Calculated properties

When IrCsS2 (R3m, rhombohedral) is calculated with rVV10, the m_h* (harmonic average over directions) is 0.959 m_0.